At the r2SCAN meta-GGA level, monoclinic Zn2MgTe3 (No. 9) shows an electron-phonon contribution to the band gap temperature coefficient at 300 K (fixed lattice) of -0.44 meV/K, an electron-phonon zero-point renormalization of the band gap (fixed lattice) of -58 meV and a vibrational correction to the static bandgap at 300 K without lattice expansion of -164 meV.
According to r2SCAN meta-GGA, stannite Cu2ZnGeS4 (I-42m) has an electron-phonon contribution to the band gap temperature coefficient at 300 K (fixed lattice) of -0.17 meV/K, an electron-phonon zero-point renormalization of the band gap (fixed lattice) of -61 meV and a vibrational correction to the static bandgap at 300 K without lattice expansion of -87 meV.
At the r2SCAN meta-GGA level, orthorhombic ZrCaO3 (No. 62) shows an electron-phonon contribution to the band gap temperature coefficient at 300 K (fixed lattice) of -0.51 meV/K, an electron-phonon zero-point renormalization of the band gap (fixed lattice) of -489 meV and a vibrational correction to the static bandgap at 300 K without lattice expansion of -560 meV.
At the r2SCAN meta-GGA level, sodalite-type Al6Ca4O13 shows a thermal expansion contribution to the band gap temperature coefficient at 300 K of -0.02 meV/K, a band gap shift due to zero-point lattice expansion of -41 meV and a band gap shift at 300 K due to zero-point and thermal lattice expansion of -38 meV.
At the r2SCAN meta-GGA level, monoclinic Ga7BN8 (No. 8) shows a temperature coefficient of the band gap at 300 K of -0.38 meV/K, a band gap ZPR of -273 meV, a total bandgap shift (zero-point + thermal) at 300 K of -329 meV, a temperature-induced bandgap shift from 0 K to 300 K of -56 meV and an average electronic contribution to the dielectric constant of 5.40.
According to r2SCAN meta-GGA, In4AsP3 (Amm2) has a thermal expansion contribution to the band gap temperature coefficient at 300 K of -0.07 meV/K, a band gap shift due to zero-point lattice expansion of -21 meV and a band gap shift at 300 K due to zero-point and thermal lattice expansion of -29 meV.
At the r2SCAN meta-GGA level, rhombohedral BaGe7P12 (No. 148) shows a temperature coefficient of the band gap at 300 K of -0.45 meV/K, a band gap ZPR of -88 meV, a total bandgap shift (zero-point + thermal) at 300 K of -178 meV, a temperature-induced bandgap shift from 0 K to 300 K of -90 meV and an average electronic contribution to the dielectric constant of 11.40.
At the r2SCAN meta-GGA level, wurtzite GaP (P63mc) shows a temperature coefficient of the band gap at 300 K of -0.36 meV/K, a band gap ZPR of -76 meV, a total bandgap shift (zero-point + thermal) at 300 K of -146 meV, a temperature-induced bandgap shift from 0 K to 300 K of -70 meV and an average electronic contribution to the dielectric constant of 9.20. In experiments on GaP (F-43m), the electronic permittivity is 9.08.
According to r2SCAN meta-GGA, In3GaN4 (Cm) has a thermal expansion contribution to the band gap temperature coefficient at 300 K of -0.04 meV/K, a band gap shift due to zero-point lattice expansion of -23 meV and a band gap shift at 300 K due to zero-point and thermal lattice expansion of -28 meV.
According to r2SCAN meta-GGA, CdTe (P6422) has a thermal expansion contribution to the band gap temperature coefficient at 300 K of -0.11 meV/K, a band gap shift due to zero-point lattice expansion of -11 meV and a band gap shift at 300 K due to zero-point and thermal lattice expansion of -33 meV.
At the r2SCAN meta-GGA level, Ag2ZnSnS4 (I-4) shows a thermal expansion contribution to the band gap temperature coefficient at 300 K of -0.02 meV/K, a band gap shift due to zero-point lattice expansion of -9 meV and a band gap shift at 300 K due to zero-point and thermal lattice expansion of -11 meV.
According to r2SCAN meta-GGA, triclinic BaSi7P10 (No. 1) has an electron-phonon contribution to the band gap temperature coefficient at 300 K (fixed lattice) of -0.37 meV/K, an electron-phonon zero-point renormalization of the band gap (fixed lattice) of -89 meV and a vibrational correction to the static bandgap at 300 K without lattice expansion of -160 meV.
At the r2SCAN meta-GGA level, SnGe3O8 (Immm) shows a thermal expansion contribution to the band gap temperature coefficient at 300 K of -0.19 meV/K, a band gap shift due to zero-point lattice expansion of -95 meV and a band gap shift at 300 K due to zero-point and thermal lattice expansion of -122 meV.
According to r2SCAN meta-GGA, monoclinic ordered Sc0.125Al0.875N (No. 8) has a thermal expansion contribution to the band gap temperature coefficient at 300 K of -0.08 meV/K, a band gap shift due to zero-point lattice expansion of -65 meV and a band gap shift at 300 K due to zero-point and thermal lattice expansion of -74 meV.
According to r2SCAN meta-GGA, beta-Al2TiO5 (Cmcm) has an electron-phonon contribution to the band gap temperature coefficient at 300 K (fixed lattice) of -0.39 meV/K, an electron-phonon zero-point renormalization of the band gap (fixed lattice) of -624 meV and a vibrational correction to the static bandgap at 300 K without lattice expansion of -667 meV.
At the r2SCAN meta-GGA level, tetragonal AlCu2BSe4 (No. 82) shows a temperature coefficient of the band gap at 300 K of -0.37 meV/K, a band gap ZPR of -93 meV, a total bandgap shift (zero-point + thermal) at 300 K of -159 meV, a temperature-induced bandgap shift from 0 K to 300 K of -66 meV and an average electronic contribution to the dielectric constant of 7.80.
According to r2SCAN meta-GGA, Ag2CdGeS4 (Pna21) has a thermal expansion contribution to the band gap temperature coefficient at 300 K of -0.05 meV/K, a band gap shift due to zero-point lattice expansion of -14 meV and a band gap shift at 300 K due to zero-point and thermal lattice expansion of -21 meV.
At the r2SCAN meta-GGA level, orthorhombic TiSc2O5 (No. 36) shows an electron-phonon contribution to the band gap temperature coefficient at 300 K (fixed lattice) of -0.46 meV/K, an electron-phonon zero-point renormalization of the band gap (fixed lattice) of -635 meV and a vibrational correction to the static bandgap at 300 K without lattice expansion of -693 meV.
At the r2SCAN meta-GGA level, triclinic FeSi4P4 (No. 1) shows a thermal expansion contribution to the band gap temperature coefficient at 300 K of 0.00 meV/K, a band gap shift due to zero-point lattice expansion of -2 meV and a band gap shift at 300 K due to zero-point and thermal lattice expansion of -1 meV.
According to r2SCAN meta-GGA, rhombohedral ErNaS2 (No. 166) (remark: 4f levels left out) has an electron-phonon contribution to the band gap temperature coefficient at 300 K (fixed lattice) of -0.47 meV/K, an electron-phonon zero-point renormalization of the band gap (fixed lattice) of -168 meV and a vibrational correction to the static bandgap at 300 K without lattice expansion of -248 meV.
At the r2SCAN meta-GGA level, cubic ZnBa2TeO6 (No. 225) shows an electron-phonon contribution to the band gap temperature coefficient at 300 K (fixed lattice) of -0.36 meV/K, an electron-phonon zero-point renormalization of the band gap (fixed lattice) of -309 meV and a vibrational correction to the static bandgap at 300 K without lattice expansion of -359 meV.
At the r2SCAN meta-GGA level, orthorhombic SnMgN2 shows a thermal expansion contribution to the band gap temperature coefficient at 300 K of -0.06 meV/K, a band gap shift due to zero-point lattice expansion of -35 meV and a band gap shift at 300 K due to zero-point and thermal lattice expansion of -41 meV.
At the r2SCAN meta-GGA level, cubic BAs (F-43m) shows a temperature coefficient of the band gap at 300 K of -0.16 meV/K, a band gap ZPR of -90 meV, a total bandgap shift (zero-point + thermal) at 300 K of -115 meV, a temperature-induced bandgap shift from 0 K to 300 K of -25 meV and an average electronic contribution to the dielectric constant of 9.30.
According to r2SCAN meta-GGA, tetragonal ordered Ga0.5Al0.5Sb (No. 115) has a thermal expansion contribution to the band gap temperature coefficient at 300 K of -0.01 meV/K, a band gap shift due to zero-point lattice expansion of -8 meV and a band gap shift at 300 K due to zero-point and thermal lattice expansion of -6 meV.